* OH/H-terminated Ge(100)-(2×1) (one of each per dimer, all OH on the same side of the dimer row), band of the antisymmetric Mo-O stretch of O bonded to Mo (mixed with the bend of OH bonded to Ge; one mode per cell) at the reacting site after the step O-H* + MoO2Cl2 → O-MoO2Cl* + HCl, in-plane cell area of 1.3 nm²: PBEsol (remark: not checked against measurements; the product may have lower forms) I_IR per cell (E ⊥ surface) 100 km/mol
* OH-terminated α-cristobalite SiO2(101) with 4.9 single Si-OH groups per nm², band of the antisymmetric C-H stretch of CH3 bonded to C (2 modes per cell) at the reacting site after the step O-H* + Si(nPr)(OMe)3 → O-Si(nPr)(OMe)2* + MeOH, in-plane cell area of 1.6 nm²: PBEsol (remark: not checked against measurements; the product may have lower forms; rough, from few k-points) I_IR per cell (in-plane, x + y) 28 km/mol
* (110)-oriented silicon with hydrogen surface termination outside the reaction site, band of the bend of SiH bonded to Ge and two Si (mixed with the bend of SiH bonded to three Si; 2 modes per cell) at the reacting site after the step Cl* + H* → HCl(g) (at two bonded surface atoms (Si-Cl and Ge-H)), in-plane cell area of 1.3 nm²: rev-vdW-DF2 (remark: not checked against measurements; the product may have lower forms) I_IR per cell (E ⊥ surface) 1.8 km/mol
* OH-terminated α-Al2O3(0001) with 15.3 bridging OH nm⁻², band of the bend of OH bonded to two Al (the 3rd highest in wavenumber of 4 such; 2 modes per cell) at the reacting site after the step O-H* + Hf(MeCp)2Me(OMe) → O-Hf(MeCp)2(OMe)* + CH4, in-plane cell area of 1.4 nm²: PBEsol (remark: not checked against measurements; the product may have lower forms; less sure, as it couples to atoms that were held; rough, from few k-points) I_IR per cell (in-plane, x + y) 450 km/mol
* Cu(111) (clean), band of the antisymmetric Hf-Cl stretch of Cl bonded to Hf (2 modes per cell) at the reacting site after the step HfCl4 → HfCl3* + Cl*, in-plane cell area of 0.9 nm²: rev-vdW-DF2 (remark: not checked against measurements; the product may have lower forms) I_IR per cell (E ⊥ surface) 0.0 km/mol
* AlN(10-10) with all Al on-top sites singly occupied by NH2 and all N on-top sites by H, band of the scissor of NH2 bonded to Al (mixed with the scissor of NH2 bonded to Al and Mo; 5 modes per cell) at the reacting site after the step N-H* + MoO2Cl2 → N-MoO2Cl* + HCl, in-plane cell area of 0.9 nm²: rev-vdW-DF2 (remark: not checked against measurements; the product may have lower forms) I_IR per cell (E ⊥ surface) 46 km/mol
* β-Si3N4(0001) with 6.0 NH2 and 6.0 NH per nm², band of the bend of NH bonded to two Si (the highest in wavenumber of 3 such; one mode per cell) at the reacting site after the step N-H* + SiMe2(NMe2)2 → N-SiMe2(NMe2)* + HNMe2, 1.5 nm² cell: r2SCAN+rVV10 (remark: not checked against measurements; the product may have lower forms) I_IR per cell (E ⊥ surface) 99 km/mol
* hydroxylated monoclinic HfO2(-111), with 2.3 terminal OH and 2.3 bridging OH per nm², band of the antisymmetric Hf-O stretch of O bonded to three Hf (mixed with the skeletal bend at Hf bonded to Cl and six O; one mode per cell) at the reacting site before the step O-H* + O-HfCl3* → (O)2HfCl2* + HCl (earlier: HfCl4 binds at O-H and loses Cl as HCl), 1.3 nm² cell: r2SCAN+rVV10 (remark: not checked against measurements) I_IR per cell (E ⊥ surface) 85 km/mol